According to PBEsol on HSE06 geometries, the complex formed by carbon substituting for oxygen and lanthanum substituting for hafnium (C(O)–La(Hf)) in monoclinic HfO2 (charge +2, spin 1/2, on the O site with 3 Hf at a mean 2.08 Å, about C1 symmetry, nucleus: O with 4 Hf at 2.10 to 2.23 Å, 2.65 Å from the atom with the most spin) has an isotropic hyperfine parameter a for ¹⁷O of -9.21 MHz, a ¹⁷O dipolar hyperfine coupling T (A∥ = a_iso + 2T) of -3.02 MHz, a CQ(¹⁷O) of -0.98 MHz and a net spin within the atom's Voronoi cell of 0.023 electrons.
At the PBEsol on HSE06 geometries level, the complex formed by aluminum substituting for zirconium and carbon substituting for oxygen (Al(Zr)–C(O)) in ordered Hf0.5Zr0.5O2 in Pc, monoclinic (polar orthorhombic phase, Hf and Zr in alternate (001) planes, charge 0, spin 1/2, on the O site with 1 Hf and 2 Zr at a mean 2.11 Å, about C1 symmetry, nucleus: O with 2 Hf at 2.03 to 2.14 Å and 1 Zr at 2.09 Å, 2.73 Å from the atom with the most spin) shows an isotropic hyperfine parameter a for ¹⁷O of -9.11 MHz, a ¹⁷O dipolar hyperfine coupling T (A∥ = a_iso + 2T) of -4.47 MHz, a CQ(¹⁷O) of 1.18 MHz and a net spin within the atom's Voronoi cell of 0.031 electrons.
According to PBEsol on HSE06 geometries, the complex formed by zinc substituting for aluminum and a missing aluminum atom (Zn(Al)–v(Al)) in corundum (Al2O3) (charge -1, spin 3/2, about C1 symmetry, nucleus: O with 3 Al at 1.87 to 1.94 Å, with the most spin) (remark: the ground state is unsure) has an isotropic hyperfine parameter a for ¹⁷O of -8.76 MHz, a ¹⁷O dipolar hyperfine coupling T (A∥ = a_iso + 2T) of -29.4 MHz, a CQ(¹⁷O) of -8.25 MHz and a net spin within the atom's Voronoi cell of 0.574 electrons.
According to DD-PBE0 on HSE06 geometries, the complex formed by nitrogen substituting for oxygen and yttrium substituting for titanium (N(O)–Y(Ti)) in anatase (TiO2) (charge -1, spin 1/2, about C2v symmetry, nucleus: O with 3 Ti at 1.84 to 2.01 Å, 3.91 Å from the atom with the most spin, mean of 2 alike) (remark: this charge is never the stable one) has an isotropic hyperfine parameter a for ¹⁷O of 2.09 MHz, a ¹⁷O dipolar hyperfine coupling T (A∥ = a_iso + 2T) of 0.16 MHz, a CQ(¹⁷O) of -0.61 MHz and a net spin within the atom's Voronoi cell of -0.001 electrons.
According to hybrid DFT (HSE06), the complex formed by iron substituting for gallium and lithium substituting for gallium (Fe(Ga)–Li(Ga)) in monoclinic Ga2O3 (charge +1, spin 3, on the Ga site with 4 O at a mean 1.84 Å and the Ga site with 6 O at a mean 2.00 Å, about C1 symmetry, nucleus: O with 2 Ga at 1.89 to 2.01 Å and 1 Li at 1.92 Å, 3.54 Å from the atom with the most spin) has an isotropic hyperfine parameter a for ¹⁷O of -10.3 MHz, a ¹⁷O dipolar hyperfine coupling T (A∥ = a_iso + 2T) of -20.7 MHz, a CQ(¹⁷O) of -12.1 MHz, an asymmetry parameter η of 0.53, a net spin within the atom's Voronoi cell of 0.809 electrons and a local s-channel spin population (PAW-sphere projection) of 0.014 electrons.
At the r2SCAN on HSE06 geometries level, copper substituting for hafnium (Cu(Hf)) in hafnon (HfSiO4) (charge -1, spin 1, about C2v symmetry, nucleus: O with 1 Si at 1.63 Å, 1 Cu at 2.00 Å and 1 Hf at 2.14 Å, 2.0 Å from the atom with the most spin, mean of 2 alike) (remark: in a test radical the isotropic part was over 25% off the all-electron value) shows an isotropic hyperfine parameter a for ¹⁷O of -32.8 MHz and a ¹⁷O dipolar hyperfine coupling T (A∥ = a_iso + 2T) of -19.5 MHz.
According to DD-PBE0 on HSE06 geometries, technetium substituting for magnesium (Tc(Mg)) in MgO (charge +1, spin 1, about D4h symmetry, nucleus: O with 1 Tc at 2.05 Å and 5 Mg at 2.14 to 2.19 Å, 2.05 Å from the atom with the most spin, mean of 2 alike) has an isotropic hyperfine parameter a for ¹⁷O of -2.47 MHz, a ¹⁷O dipolar hyperfine coupling T (A∥ = a_iso + 2T) of 4.11 MHz, a CQ(¹⁷O) of -2.34 MHz and a net spin within the atom's Voronoi cell of 0.098 electrons.
At the hybrid DFT (HSE06) level, N on O's site next to N on O's site in rutile GeO2 in P42/mnm (charge 0, spin 1, about C2h symmetry, nucleus: O with 3 Ge at 1.86 to 1.91 Å, 2.89 Å from the atom with the most spin, mean of 4 alike) shows an isotropic hyperfine parameter a for ¹⁷O of 1.39 MHz, a ¹⁷O dipolar hyperfine coupling T (A∥ = a_iso + 2T) of 0.15 MHz, a CQ(¹⁷O) of 7.85 MHz, an asymmetry parameter η of 0.18, a net spin within the atom's Voronoi cell of -0.004 electrons and a p-orbital spin population in the atom's PAW sphere of -0.003 electrons.
According to DD-PBE0 on HSE06 geometries, rhodium substituting for zirconium (Rh(Zr)) in monoclinic ZrO2 (charge 0, spin 1/2, about C1 symmetry, nucleus: O with 1 Rh at 2.08 Å and 3 Zr at 2.18 to 2.30 Å, 2.08 Å from the atom with the most spin) has an isotropic hyperfine parameter a for ¹⁷O of -6.20 MHz, a ¹⁷O dipolar hyperfine coupling T (A∥ = a_iso + 2T) of -6.88 MHz, a CQ(¹⁷O) of -3.67 MHz and a net spin within the atom's Voronoi cell of 0.036 electrons.
At the DD-PBE0 on HSE06 geometries level, P on Si's site next to Sn on Si's site in α-quartz SiO2 in P3221 (charge 0, spin 1/2, about C1 symmetry, nucleus: O with 1 Si at 1.59 Å and 1 Sn at 1.97 Å, 1.97 Å from the atom with the most spin) shows an isotropic hyperfine parameter a for ¹⁷O of -50.4 MHz, a ¹⁷O dipolar hyperfine coupling T (A∥ = a_iso + 2T) of -4.08 MHz, a CQ(¹⁷O) of -5.47 MHz and a net spin within the atom's Voronoi cell of 0.027 electrons.
At the PBEsol on HSE06 geometries level, Bi on Y's site in cubic Y2O3 in Ia-3 (charge -3, spin 1/2, on the Y site with 6 O at a mean 2.28 Å, about C1 symmetry, nucleus: O with 3 Y at 2.10 to 2.27 Å, 3.2 Å from the atom with the most spin) (remark: this charge is never the stable one) shows an isotropic hyperfine parameter a for ¹⁷O of -7.80 MHz, a ¹⁷O dipolar hyperfine coupling T (A∥ = a_iso + 2T) of -4.14 MHz, a CQ(¹⁷O) of -1.26 MHz and a net spin within the atom's Voronoi cell of 0.041 electrons.